DFT results

## trisilylamine adsorbed on bare monoclinic HfO2(-111), coverage 0.76 per nm², intact
rev-vdW-DF2//r2SCAN+rVV10 results
remark: not checked against measurements; at best metastable, as a reacted form is lower in r2SCAN+rVV10
ΔE_ads (negative means binding): -1.43 eV

## decomposition of chemisorbed or physisorbed CHCCHCC to surface-bound CCCHCC and H on Al/Co-terminated CoAl(110)
r2SCAN+rVV10//rev-vdW-DF2 results
remark: not checked against measurements; the slab's lower magnetic state isn't used
reaction energy at infinite separation of the adsorbed species: 0.20 eV

## clean Ru(0001), tetrakis(dimethylamido)titanium adsorbed on a full inhibitor layer of (dimethylamino)trimethylsilane (bound by SiMe3(NMe2) → SiC5H14N* + ½ H2; 1.9 per nm²), lateral cell area: 1.57 nm²
optB88-vdW//r2SCAN+rVV10 results
remark: not checked against measurements
E_ads of the molecule (negative = bound): -0.84 eV

## zinc-blende Si0.5Ge0.5, F(i)-V(Ge) complex, an ordered alloy, charge -1, spin 1, about Cs symmetry, nucleus: Si with 4 Ge at 2.40 to 2.41 Å, 2.41 Å from the atom with the most spin, mean of 2 alike
r2SCAN on HSE06 geometries results
spin density integrated over the atom's Voronoi cell: 0.051 electrons

## a shorted capacitor of polar (Pca21) Hf0.5Zr0.5O2 (001) between SrO-ended SrVO3(001) electrodes, 8 cation planes thick, ordered alloy, cubic perovskite SrVO3 strained to fit the film, abrupt single-domain model, polarization counted from cubic fluorite, planes counted from the interface that the polarization points away from
r2SCAN+rVV10 results
remark: not checked against measurements; the electrode is strained by up to 6.8%
average Bader charge of the cations in cation plane 1: 2.61 e
average Bader charge of the cations in cation plane 2: 2.67 e
average Bader charge of the cations in cation plane 3: 2.67 e
average Bader charge of the cations in cation plane 4: 2.67 e
average Bader charge of the cations in cation plane 5: 2.67 e
average Bader charge of the cations in cation plane 6: 2.67 e

## elementary step COOH* + * → COH* + O* on Pt(111)
harmonic transition-state theory on r2SCAN+rVV10//rev-vdW-DF2 results
remark: the same calculation in rev-vdW-DF2 missed its lab check on barriers
200 °C forward rate constant, log10(k/s⁻¹): -10.4
300 °C forward rate constant, log10(k/s⁻¹): -6.3
400 °C forward rate constant, log10(k/s⁻¹): -3.5
log10 of the backward rate constant in site⁻¹ s⁻¹ at 300 °C and unit coverages: -2.7

## an isolated pair of neutral Kr and La atoms, lowest electronic state found, classical scattering by the repulsive part of the potential, La striking Kr at rest, by laboratory energy
scalar-relativistic r2SCAN results
remark: not checked against measurements
−(1/N)(dE/dx)_n at E = 266 eV: 727 eV Å²
−(1/N)(dE/dx)_n at E = 797 eV: 1310 eV Å²
−(1/N)(dE/dx)_n at E = 2658 eV: 2310 eV Å²
−(1/N)(dE/dx)_n at E = 7973 eV: 3670 eV Å²

## Pt(111)/wz-Al0.67Sc0.33N(0001)/Pt(111) heterostructure under short-circuit conditions, 10 cation planes thick, ordered alloy with zigzag chains of the rarer cation, fcc Pt strained to fit the film, abrupt single-domain model, at the interface that the polarization points toward
r2SCAN+rVV10 results
remark: not checked against measurements
number of contacts from film Al to electrode Pt, normalized by interface area: 7.2 per nm²
shortest Al(film)–Pt(electrode) distance: 2.53 Å
mean interfacial bond length between film Al and electrode Pt: 2.54 Å
number of contacts from film Sc to electrode Pt, normalized by interface area: 14.5 per nm²
shortest Sc(film)–Pt(electrode) distance: 2.70 Å
mean interfacial bond length between film Sc and electrode Pt: 3.13 Å

## Al-doped HfO2/SiO2 on Si(001), Si atom (bonded to 3 Si at 2.35 to 2.39 Å; 0.0 Å from the defect's centre; 0.3 Å into the Si from the Si/SiO2 interface at the channel's upper face) at a Si dangling bond (backed by three Si) (charge -1; 0.3 Å into the Si from the Si/SiO2 interface at the channel's upper face) in a stack
PBEsol ΔSCF on HSE06 geometries results
remark: atoms' shifts narrowly missed their lab check; one small model of the interface; the frozen core made Si's shifts 12% too large in test molecules
Si 2p XPS chemical shift from the mean binding energy inside the defect-free silicon: -1.29 eV
initial-state (IS) core-level shift ΔEIS of Si 2p, with the mean binding energy inside the defect-free silicon taken as zero: -1.24 eV
screening contribution to the Si 2p binding-energy shift with respect to the average inside the silicon without the defect: -0.05 eV

## amorphous InGaZnO4 of low density (4.75 g/cm³), O atom (bonded to 2 In and 1 Ga; 3.46 Å from the defect) at interstitial H (charge +1; as a hydroxyl; nearest metals In at 2.6 Å, In at 2.6 Å, In at 3.0 Å, Ga at 3.0 Å and Zn at 3.3 Å)
r2SCAN results
remark: not checked against measurements; a learned potential made the glass; without the cell's charged background, about 0.2 eV higher per unit of positive charge; with the core hole its sign may differ
initial-state ΔBE(O 1s) vs. the O mean in the defect-free film: -0.03 eV
initial-state O 1s core-level binding energy shift relative to the same atom in the defect-free structure: 0.23 eV

## amorphous multicomponent oxide with In, Ga and Zn cations in a mole ratio of 2:1:3, Zn atom (bonded to 4 O at 1.90 to 2.06 Å), undefected host, quenched structure no. 2
LAK on r2SCAN geometries results
remark: such values missed their lab check; a learned potential made the glass
⁶⁷Zn NMR quadrupolar coupling parameter C_Q: -22.3 MHz

## an intermediate of the gas-phase ligand exchange Ga(C2H5)3 + BH3 → GaH(C2H5)2 + BH2CH2CH3, singlet, with both the old and the new bonds
PW6B95-D3(BJ)//ωB97X-D3(BJ) results
remark: not checked against measurements
relative enthalpy ΔH at 298 K (isolated reactants taken as zero): -127.8 kJ/mol

## OH-terminated amorphous Al2O3 (7.2 OH nm⁻²), reaction Si(nBu)(OH)3 → C4H11O3Si* + H* (by O-H scission; Si(nBu)(OH)3 = butyltrihydroxysilane), 1.11 nm² supercell, gas pressure 10 Pa
transition-state theory on rev-vdW-DF2//r2SCAN+rVV10 results
remark: this method missed its lab check on sticking probabilities; crowded by its periodic images; one patch of a glass that a learned potential made; the product can fall back, so it assumes a further step that takes 1 s; the slab has a lower form
log10 of the net turnover frequency in s⁻¹ at 150 °C, neglecting competing reactions: -5.3
log10 of the net turnover frequency in s⁻¹ at 250 °C, neglecting competing reactions: -4.5
log10 of the net turnover frequency in s⁻¹ at 350 °C, neglecting competing reactions: -6.1
log10 of the net turnover frequency in s⁻¹ at 450 °C, neglecting competing reactions: -7.6

## two-atom system of uncharged Mn and Cu in free space, lowest electronic state found, head-on collision, vs. center-of-mass energy
scalar-relativistic r2SCAN results
remark: not checked against measurements
r_min at 1000 eV: 0.523 Å
r_min at 3000 eV: 0.3696 Å

## methylated amorphous SiO2 as a model for SiOCH, with 2.8 Si–CH3 nm⁻² and 1.4 OH nm⁻², reaction O-H* + Ru(tmm)(CO)3 → O-Ru(CO)3(tmm·H)* (Ru(tmm)(CO)3 = tricarbonyl(trimethylenemethane)ruthenium), lateral cell area: 1.45 nm²
HSE06-D3(BJ)//r2SCAN+rVV10 results
remark: r2SCAN+rVV10 missed its lab check on barriers; one patch of a glass that a learned potential made; the saddle may be that of another motion; the slab may have a lower form
surface reaction barrier starting from the adsorbed state: 1.14 eV
ΔE‡ relative to the separated reactants: 0.44 eV

## MgO (Fm-3m), recoiling Mg atom, bonded to 6 O, 184-atom cell at 0 K, kicked along [0.39 -0.47 -1], 32° from pointing at a bonded neighbour, on a line that passes 1.1 Å from the O atom 1.8 Å ahead, one trajectory after a recoil of 61.6 eV
r2SCAN results
remark: not checked against measurements
stored defect energy after relaxation: 9.42 eV

## cleavage of the Zr–O bond by H2O2 (O–O bond retained) in water for the ZrF3-OZr(OH)3 cluster model of ZrO2, with 3 extra explicit water molecules and 1 M etchant, route where the new group first attaches to the metal
ωB97M-V/C-PCM//B3LYP-D4 results
remark: this method missed its lab check; in ωB97M-V/SMD it lies below a neighboring minimum, so is no barrier from that side; includes the metal's uptake of water; the metal may hold too few waters; forms with a further bridge, which can be much lower, were left out
Gibbs energy at 25 °C of the third activated complex (formation of the Zr–O bond and transfer of hydrogen) taking the separated reactants as zero: -131.8 kJ/mol

## Ti-doped antipolar orthorhombic Pbca ZrO2 with 6.25% of the cation sites occupied by Ti, polar-phase (001) in-plane lattice, ε∥ = -2%, this phase in its lowest-energy epitaxial orientation, single quasirandom Zr30Ti2O64 supercell
HSE06 on r2SCAN+rVV10 geometries results
remark: not checked against measurements
relative energy with respect to the ferroelectric Pca2_1 film: -24.1 meV per formula unit

## a Ge dangling bond (backed by three Ge) with added Cl near the interface of HfO2 on Ge(001), 0.6 Å into the Ge from interface 2, the lower (001) face of Ge against HfO2
HISS results
remark: one site in one model; the site was built around H, so may be tight; a lower structure may be missing; the passivant also bonds to other atoms; includes a wider rearrangement of the stack; not checked against measurements
binding energy of Cl relative to a free Cl atom (positive if bound), charge state 0 before and after binding: 3.68 eV
Eb vs. free Cl atom (EF = EV of Ge, positive if bound): 3.68 eV
Cl detachment energy to a free atom (electron chemical potential at Ge midgap, positive if bound): 3.47 eV
energy required to remove Cl as a free atom with EF at the bottom of the Ge conduction band: 3.00 eV

## gas-phase abstraction Ir(acac)(cod) + H → Ir(cyclo[CH2CH2CHCHCH2CHCHCH])(acac) + H2, acac: acetylacetonate, cod: 1,5-cyclooctadiene
ωB97M-V//ωB97X-D3(BJ) results
remark: this method missed its lab check on transition metals' reaction enthalpies
298 K reaction enthalpy: -49.4 kJ/mol
Gibbs free energy of reaction at 100 °C and 1 bar: -61.3 kJ/mol
Gibbs free energy of reaction at 200 °C and 1 bar: -64.8 kJ/mol
Gibbs free energy of reaction at 300 °C and 1 bar: -68.4 kJ/mol
Gibbs free energy of reaction at 400 °C and 1 bar: -72.1 kJ/mol

## reaction Pt(CO)2(OH2)(g) → Pt(CO)(OH2)(g) + CO(g)
r2SCAN-D4//ωB97X-D3(BJ) results
remark: not checked against measurements
D_0: 1.20 eV

## palladium silicide (P-62m), chemical (antisite) disorder, long-range atomic order 0.50, ordered limit 1, random limit 0
PBEsol results
remark: part may come from the host's own distortion; the lattice partly rebuilt itself on relaxing; a cell changed shape, which a film might not allow
root mean square deviation (RMSD) of atomic positions from the lattice sites: 1.09 Å
largest principal strain against the perfect crystal at equal volume (in any cell, uncertain by up to 2 points): 10.4 %

## gaseous ZrMe2, name: dimethylzirconium
r2SCAN-D4//ωB97X-D3(BJ) results
remark: not checked against measurements; a ground state's spin is unsure
vertical ionization energy: 6.39 eV
ionization energy (adiabatic): 6.22 eV
electron affinity at the fixed neutral geometry: 0.48 eV
electron affinity E(optimized neutral) − E(optimized anion): 0.56 eV

## reaction HfCl2(NH3)(g) → HfCl2(g) + NH3(g)
CCSD(T)//ωB97X-D3(BJ) results
remark: not checked against measurements; spin-contaminated
D_0: 0.76 eV

## 3C-SiC (F-43m), Ru on Si's site, neutral
HSE06 (partly with r2SCAN force constants) + T-matrix and Boltzmann transport results
remark: the same calculation in r2SCAN missed its lab check; may not be converged in the phonon mesh; rough, as it's largely extrapolated to long waves; from a small supercell, whose images affect the defect strongly
lattice thermal conductivity at 300 K for a defect concentration of 1 × 10²¹ cm⁻³: 80.1 W m-1 K-1

## interstitial O solute at the asymmetric grain boundary in MnP-type NiSi with boundary planes (2 -3 5) and (-1 0 -1) and misorientation angle 104°, position 19 in the MLIP stability order of 156 sites (most stable = 1), coverage of 0.79 solute atoms per nm²
r2SCAN + Landauer transport results
remark: this method missed its lab check on pure metals' clean boundaries; may depend on the cell's size; may not be converged
increase in resistance-area product over the clean boundary: 0.11 fΩ m²
resistance-area product: 2.05 fΩ m²
⟨R⟩ for electrons impinging from the (2 -3 5) grain: 53.4 %
⟨R⟩ for electrons impinging from the (-1 0 -1) grain: 56.8 %
Landauer conductance per unit area: 0.2693 ×10¹⁵ S/m²

## NiCuSb2 (P-3m1), r2SCAN-relaxed structure
LAK + Boltzmann transport with a constant relaxation time results
remark: the same calculation in r2SCAN missed its lab check on Hall coefficients for a constant mean free path; the mean Hall coefficient's sign depends on the scattering that is assumed
ordinary Hall coefficient for B ∥ a and ωcτ ≪ 1 at 295 K (RH < 0 for electrons): 0.227 ×10⁻¹⁰ m³/C
initial slope dρ_H/dB of the ordinary Hall resistivity at 295 K for B ∥ c (negative if electron-like): 0.683 ×10⁻¹⁰ m³/C
directionally averaged low-field Hall coefficient R0 at T = 295 K: 0.379 ×10⁻¹⁰ m³/C

## β-Si3N4 (P63/m), interstitial Pt
r2SCAN with HSE06 band edges results
remark: a lower state may be missing
zero-phonon transition energy for electron capture by the q = +1 defect: 3.88 eV
structural relaxation energy after a defect of charge +1 captures an electron: 1.40 eV
⟨ħω⟩ (e⁻ capture, initial q = +1): 53 meV
classical activation energy for non-radiative electron capture by a centre of charge +1: 1.10 eV
emission bandwidth at 300 K for electron capture by a center of charge +1: 0.73 eV

## an adatom of Ge on free-standing monolayer 2H-WSe2
HSE06 results
remark: not checked against measurements
binding energy of the free neutral atom to the sheet (positive if bound): 0.74 eV

## Al at Zr's lattice site in an m-ZrO2(010) stack between TiN(001) electrodes, d = 2.4 Å from the electrode's outermost plane, interface 1, 1 N + 6 O coordination, 9.2×10¹³ cm^-2
r2SCAN results
remark: one site in one model; not checked against measurements
defect formation energy with EF at the electrode's Fermi level, referenced to bulk fcc Al and hcp Zr: 2.17 eV

## gaseous Ge(allyl)2, name: bis(allyl)germanium
PBE0-D3(BJ)//ωB97X-D3(BJ) results
remark: not checked against measurements
vertical ionization energy: 7.74 eV
ionization energy (adiabatic): 7.29 eV
electron affinity (adiabatic, anion rearranged): 0.52 eV
VDE of the anion after isomerisation: 1.14 eV

## interstitial O near the Si4O5N2/Si(001) interface, 5.0 Å into the amorphous Si4O5N2 from interface 2, bonded to 1 N + 1 Si at charge 0, bonded to 2 Si at charge -2
HSE06 results
remark: one site in one model; its depth differs with its charge; this method missed its lab check
defect level (0/-2) above EV of silicon: 0.56 eV
thermodynamic transition level (0/-2), energy below the conduction band minimum of Si: 0.57 eV
Fermi level above the amorphous Si4O5N2 VBM at which charge states 0 and -2 have equal formation energy: 2.93 eV
(0/-2) charge transition level below the CBM of amorphous Si4O5N2: 3.08 eV